Relaxed structures from a DFT study of acetic acid adsorbed on bare 4H-SiC(11-20)

They can include metastable forms and reference structures, such as a clean host or a free molecule. Learned potentials proposed many of the starting structures, and made any amorphous part.

A slab (C58H4O2Si56), relaxed in r2SCAN+rVV10 with the first 48 atoms held:
120
Lattice="10.6518 0 0 0 10.0683 0 0 0 30" pbc="T T F"
C 5.322 3.176 5
C 10.648 3.176 5
C 0.009 8.21 5
C 5.334 8.21 5
C 3.58 0.685 5.093
C 8.906 0.686 5.093
C 1.751 5.72 5.093
C 7.077 5.72 5.093
Si 0.177 4.915 5.233
Si 5.503 4.915 5.233
Si 5.154 9.95 5.233
Si 10.48 9.95 5.233
Si 3.742 2.418 5.278
Si 9.068 2.418 5.278
Si 1.589 7.452 5.278
Si 6.915 7.453 5.278
Si 2.654 0.008 6.533
Si 7.98 0.009 6.532
C 0.896 0.635 6.545
C 6.222 0.635 6.545
Si 0.884 2.519 6.497
Si 6.21 2.519 6.497
Si 2.677 5.043 6.533
Si 8.003 5.043 6.533
C 4.435 5.669 6.545
C 9.761 5.669 6.545
Si 4.447 7.553 6.497
Si 9.773 7.553 6.497
C 2.646 3.164 6.559
C 7.971 3.164 6.558
C 2.685 8.198 6.559
C 8.011 8.198 6.559
C 3.536 0.614 8.109
C 8.862 0.615 8.109
Si 3.553 2.506 8.117
Si 8.879 2.507 8.117
C 0.009 3.133 8.095
C 5.335 3.133 8.095
Si 0.018 5.021 8.114
Si 5.344 5.021 8.114
C 1.795 5.648 8.109
C 7.121 5.649 8.109
Si 1.778 7.54 8.117
Si 7.104 7.542 8.118
C 5.322 8.167 8.096
C 10.648 8.167 8.095
Si 5.313 10.055 8.114
Si 10.639 10.055 8.114
C 0.882 0.613 9.639
C 6.217 0.617 9.639
Si 0.881 2.507 9.633
Si 6.209 2.512 9.647
C 2.661 3.14 9.641
C 7.981 3.143 9.645
Si 2.669 5.026 9.642
Si 7.994 5.03 9.647
C 4.449 5.649 9.649
C 9.768 5.654 9.646
Si 4.453 7.544 9.648
C 2.674 8.176 9.647
C 7.999 8.177 9.649
Si 2.662 10.064 9.642
Si 7.991 10.062 9.644
Si 9.775 7.549 9.652
C 3.562 0.618 11.172
C 8.857 0.608 11.182
Si 3.565 2.515 11.173
Si 8.85 2.496 11.18
C 5.345 3.134 11.202
C 10.622 3.15 11.175
Si 0.013 5.036 11.177
Si 5.351 5.02 11.181
C 1.79 5.645 11.177
C 7.131 5.646 11.19
Si 1.774 7.535 11.172
Si 7.121 7.537 11.185
C 5.336 8.163 11.198
C 10.646 8.159 11.205
Si 10.639 10.049 11.182
Si 5.327 10.051 11.165
Si 0.916 2.486 12.641
C 0.9 0.63 12.682
C 6.221 0.638 12.739
C 2.647 3.143 12.682
Si 2.681 5.022 12.739
C 4.433 5.662 12.743
C 2.692 8.186 12.72
Si 2.645 10.06 12.685
Si 7.998 0.003 12.771
Si 6.158 2.524 12.841
C 7.966 3.167 12.758
Si 7.998 5.041 12.777
C 9.775 5.65 12.788
Si 4.449 7.542 12.789
C 8.023 8.184 12.759
Si 9.814 7.59 12.859
Si 9.023 2.389 14.049
Si 6.918 7.425 14.031
Si 1.594 7.472 14.028
Si 5.196 9.92 14.022
Si 0.224 4.93 14.076
Si 5.459 4.874 14.076
C 3.573 0.613 14.209
C 8.943 0.673 14.165
Si 3.468 2.485 14.243
C 1.781 5.726 14.203
C 7.045 5.688 14.206
Si 0.002 0.057 14.28
C 0.087 3.103 14.331
C 5.183 3.143 14.304
C 5.338 8.194 14.301
C 0.064 8.297 14.323
H 3.052 0.214 15.085
O 0.815 0.972 15.436
O 2.322 2.766 15.427
C 0.945 2.397 15.487
C 0.454 2.847 16.848
H 10.052 2.596 16.968
H 0.597 3.923 16.957
H 1.032 2.33 17.613

A slab (C58H4O2Si56), relaxed in r2SCAN+rVV10 with the first 48 atoms held:
120
Lattice="10.6518 0 0 0 10.0683 0 0 0 30" pbc="T T F"
C 5.322 3.176 5
C 10.648 3.176 5
C 0.009 8.21 5
C 5.334 8.21 5
C 3.58 0.685 5.093
C 8.906 0.686 5.093
C 1.751 5.72 5.093
C 7.077 5.72 5.093
Si 0.177 4.915 5.233
Si 5.503 4.915 5.233
Si 5.154 9.95 5.233
Si 10.48 9.95 5.233
Si 3.742 2.418 5.278
Si 9.068 2.418 5.278
Si 1.589 7.452 5.278
Si 6.915 7.453 5.278
Si 2.654 0.008 6.533
Si 7.98 0.009 6.532
C 0.896 0.635 6.545
C 6.222 0.635 6.545
Si 0.884 2.519 6.497
Si 6.21 2.519 6.497
Si 2.677 5.043 6.533
Si 8.003 5.043 6.533
C 4.435 5.669 6.545
C 9.761 5.669 6.545
Si 4.447 7.553 6.497
Si 9.773 7.553 6.497
C 2.646 3.164 6.559
C 7.971 3.164 6.558
C 2.685 8.198 6.559
C 8.011 8.198 6.559
C 3.536 0.614 8.109
C 8.862 0.615 8.109
Si 3.553 2.506 8.117
Si 8.879 2.507 8.117
C 0.009 3.133 8.095
C 5.335 3.133 8.095
Si 0.018 5.021 8.114
Si 5.344 5.021 8.114
C 1.795 5.648 8.109
C 7.121 5.649 8.109
Si 1.778 7.54 8.117
Si 7.104 7.542 8.118
C 5.322 8.167 8.096
C 10.648 8.167 8.095
Si 5.313 10.055 8.114
Si 10.639 10.055 8.114
C 0.883 0.613 9.641
C 6.213 0.617 9.64
Si 0.881 2.505 9.637
Si 6.215 2.51 9.639
C 2.658 3.144 9.647
C 7.99 3.142 9.648
Si 2.668 5.032 9.647
Si 7.994 5.027 9.646
C 4.446 5.652 9.645
C 9.771 5.652 9.65
Si 4.451 7.548 9.647
C 2.673 8.176 9.648
C 7.999 8.177 9.643
Si 2.66 10.064 9.643
Si 7.992 10.065 9.645
Si 9.774 7.549 9.65
C 3.539 0.611 11.176
C 8.867 0.612 11.169
Si 3.563 2.501 11.165
Si 8.865 2.497 11.193
C 5.339 3.138 11.19
C 10.645 3.148 11.191
Si 0.02 5.033 11.178
Si 5.348 5.025 11.172
C 7.128 5.647 11.184
C 1.792 5.652 11.187
Si 1.776 7.547 11.178
Si 7.117 7.541 11.178
C 5.33 8.165 11.195
C 10.648 8.159 11.203
Si 10.637 10.05 11.18
Si 5.318 10.055 11.171
C 0.886 0.619 12.712
C 6.233 0.635 12.723
Si 0.899 2.462 12.674
C 2.639 3.163 12.729
C 7.999 3.158 12.737
C 4.425 5.672 12.74
C 2.687 8.192 12.74
C 8.028 8.194 12.728
Si 2.645 0.006 12.75
Si 8.009 0.016 12.765
Si 6.23 2.52 12.771
Si 2.671 5.044 12.757
Si 8 5.031 12.767
C 9.774 5.647 12.781
Si 4.451 7.559 12.793
Si 9.801 7.582 12.84
Si 3.771 2.416 13.991
Si 5.499 4.934 14.042
Si 1.582 7.477 14.038
Si 6.926 7.473 14.009
Si 5.178 9.954 14.04
Si 0.188 4.936 14.087
Si 10.518 0.022 14.213
C 3.601 0.692 14.174
C 8.858 0.655 14.203
C 1.76 5.717 14.235
C 7.063 5.74 14.184
Si 8.811 2.429 14.266
C 0.03 3.085 14.315
C 5.342 3.189 14.286
C 5.337 8.216 14.289
C 0.038 8.279 14.317
C 0.579 2.354 15.444
O 0.615 1.071 15.472
O 8.316 3.176 15.646
H 7.353 3.255 15.717
H 1.703 3.876 16.418
C 1.051 3.036 16.672
H 0.168 3.464 17.162
H 1.54 2.339 17.346

A slab (C58H4O2Si56), relaxed in r2SCAN+rVV10 with the first 48 atoms held:
120
Lattice="10.6518 0 0 0 10.0683 0 0 0 30" pbc="T T F"
C 5.322 3.176 5
C 10.648 3.176 5
C 0.009 8.21 5
C 5.334 8.21 5
C 3.58 0.685 5.093
C 8.906 0.686 5.093
C 1.751 5.72 5.093
C 7.077 5.72 5.093
Si 0.177 4.915 5.233
Si 5.503 4.915 5.233
Si 5.154 9.95 5.233
Si 10.48 9.95 5.233
Si 3.742 2.418 5.278
Si 9.068 2.418 5.278
Si 1.589 7.452 5.278
Si 6.915 7.453 5.278
Si 2.654 0.008 6.533
Si 7.98 0.009 6.532
C 0.896 0.635 6.545
C 6.222 0.635 6.545
Si 0.884 2.519 6.497
Si 6.21 2.519 6.497
Si 2.677 5.043 6.533
Si 8.003 5.043 6.533
C 4.435 5.669 6.545
C 9.761 5.669 6.545
Si 4.447 7.553 6.497
Si 9.773 7.553 6.497
C 2.646 3.164 6.559
C 7.971 3.164 6.558
C 2.685 8.198 6.559
C 8.011 8.198 6.559
C 3.536 0.614 8.109
C 8.862 0.615 8.109
Si 3.553 2.506 8.117
Si 8.879 2.507 8.117
C 0.009 3.133 8.095
C 5.335 3.133 8.095
Si 0.018 5.021 8.114
Si 5.344 5.021 8.114
C 1.795 5.648 8.109
C 7.121 5.649 8.109
Si 1.778 7.54 8.117
Si 7.104 7.542 8.118
C 5.322 8.167 8.096
C 10.648 8.167 8.095
Si 5.313 10.055 8.114
Si 10.639 10.055 8.114
C 0.887 0.616 9.64
C 6.208 0.615 9.641
Si 0.884 2.509 9.64
Si 6.209 2.506 9.642
C 2.661 3.144 9.643
C 7.983 3.145 9.648
Si 2.67 5.03 9.645
Si 7.995 5.032 9.647
C 4.447 5.653 9.649
C 9.772 5.651 9.646
Si 9.776 7.547 9.646
C 2.673 8.176 9.644
C 7.998 8.176 9.648
Si 2.665 10.062 9.64
Si 7.984 10.065 9.643
Si 4.452 7.551 9.654
C 3.542 0.611 11.163
C 8.861 0.61 11.175
Si 3.547 2.496 11.17
Si 8.883 2.5 11.168
C 0.009 3.133 11.189
C 5.322 3.148 11.203
Si 0.019 5.022 11.176
Si 5.349 5.036 11.178
C 1.798 5.648 11.182
C 7.124 5.651 11.189
Si 1.787 7.54 11.175
Si 7.106 7.546 11.183
C 0.001 8.164 11.195
C 5.326 8.165 11.206
Si 5.32 10.056 11.191
Si 10.638 10.053 11.168
C 0.908 0.628 12.72
C 6.208 0.627 12.723
Si 6.231 2.479 12.716
C 2.646 3.176 12.713
C 7.971 3.164 12.738
C 2.701 8.185 12.731
C 8.012 8.189 12.744
Si 2.668 10.067 12.735
Si 7.966 0.006 12.754
Si 0.885 2.512 12.777
Si 8.004 5.045 12.765
Si 2.678 5.052 12.76
C 4.451 5.656 12.768
C 9.764 5.667 12.752
Si 4.485 7.592 12.846
Si 9.776 7.553 12.797
Si 3.61 2.381 14.047
Si 9.094 2.403 13.994
Si 1.604 7.453 14.014
Si 6.906 7.478 14.05
Si 10.503 9.944 14.034
C 3.562 0.662 14.145
Si 0.189 4.914 14.056
Si 5.51 4.938 14.08
C 8.935 0.678 14.166
C 1.763 5.716 14.21
C 7.082 5.719 14.23
Si 5.262 0.047 14.298
C 0.012 3.174 14.281
C 0.023 8.206 14.288
C 5.363 8.286 14.331
C 5.296 3.12 14.364
O 5.989 0.997 15.489
C 5.724 2.352 15.693
H 7.79 3.011 15.836
C 6.884 2.967 16.449
O 4.553 2.397 16.54
H 6.668 3.993 16.752
H 4.505 3.271 16.946
H 7.097 2.345 17.317

A slab (C58H4O2Si56), relaxed in r2SCAN+rVV10 with the first 48 atoms held:
120
Lattice="10.6518 0 0 0 10.0683 0 0 0 30" pbc="T T F"
C 5.322 3.176 5
C 10.648 3.176 5
C 0.009 8.21 5
C 5.334 8.21 5
C 3.58 0.685 5.093
C 8.906 0.686 5.093
C 1.751 5.72 5.093
C 7.077 5.72 5.093
Si 0.177 4.915 5.233
Si 5.503 4.915 5.233
Si 5.154 9.95 5.233
Si 10.48 9.95 5.233
Si 3.742 2.418 5.278
Si 9.068 2.418 5.278
Si 1.589 7.452 5.278
Si 6.915 7.453 5.278
Si 2.654 0.008 6.533
Si 7.98 0.009 6.532
C 0.896 0.635 6.545
C 6.222 0.635 6.545
Si 0.884 2.519 6.497
Si 6.21 2.519 6.497
Si 2.677 5.043 6.533
Si 8.003 5.043 6.533
C 4.435 5.669 6.545
C 9.761 5.669 6.545
Si 4.447 7.553 6.497
Si 9.773 7.553 6.497
C 2.646 3.164 6.559
C 7.971 3.164 6.558
C 2.685 8.198 6.559
C 8.011 8.198 6.559
C 3.536 0.614 8.109
C 8.862 0.615 8.109
Si 3.553 2.506 8.117
Si 8.879 2.507 8.117
C 0.009 3.133 8.095
C 5.335 3.133 8.095
Si 0.018 5.021 8.114
Si 5.344 5.021 8.114
C 1.795 5.648 8.109
C 7.121 5.649 8.109
Si 1.778 7.54 8.117
Si 7.104 7.542 8.118
C 5.322 8.167 8.096
C 10.648 8.167 8.095
Si 5.313 10.055 8.114
Si 10.639 10.055 8.114
C 0.882 0.616 9.647
C 6.215 0.618 9.645
Si 0.879 2.512 9.646
Si 6.212 2.512 9.642
C 2.658 3.144 9.639
C 7.985 3.143 9.648
Si 2.663 5.032 9.647
Si 7.998 5.03 9.646
C 4.447 5.65 9.646
C 9.771 5.651 9.646
Si 4.443 7.544 9.635
C 2.666 8.175 9.641
C 8.001 8.178 9.649
Si 2.659 10.06 9.64
Si 7.992 10.065 9.647
Si 9.777 7.546 9.652
C 3.541 0.616 11.169
C 8.856 0.613 11.187
Si 3.55 2.508 11.162
Si 8.877 2.507 11.18
C 0.002 3.135 11.193
C 5.338 3.126 11.194
Si 0.014 5.027 11.185
Si 5.349 5.013 11.17
C 7.127 5.645 11.189
C 1.787 5.651 11.173
Si 1.764 7.541 11.179
Si 7.127 7.534 11.182
C 5.352 8.176 11.186
C 10.633 8.167 11.209
Si 5.312 10.065 11.168
Si 10.636 10.052 11.183
C 0.897 0.633 12.739
C 2.636 3.17 12.699
C 4.426 5.662 12.721
Si 4.399 7.534 12.667
C 2.677 8.184 12.68
Si 2.645 10.059 12.729
Si 7.996 0.011 12.775
C 6.223 0.618 12.758
Si 0.88 2.515 12.787
Si 6.205 2.52 12.8
C 7.971 3.16 12.752
Si 2.648 5.048 12.762
Si 8.014 5.045 12.771
C 9.769 5.671 12.77
C 7.998 8.2 12.773
Si 9.821 7.555 12.859
Si 3.707 2.449 13.992
Si 9.092 2.408 14.023
Si 5.47 4.906 14.049
Si 6.909 7.446 14.048
Si 0.23 4.926 14.064
Si 10.517 9.923 14.078
Si 5.127 10.031 14.072
C 3.552 0.72 14.171
C 8.931 0.672 14.202
C 1.795 5.7 14.222
C 7.039 5.723 14.193
Si 1.827 7.515 14.241
C 0.012 3.176 14.285
C 5.303 3.173 14.293
C 0.122 8.199 14.313
C 5.212 8.204 14.321
O 2.914 8.091 15.411
H 4.114 5.743 15.597
C 4.297 7.904 15.594
C 4.524 6.546 16.241
H 5.567 6.378 16.499
O 4.722 8.918 16.509
H 3.921 9.22 16.958
H 3.911 6.489 17.143
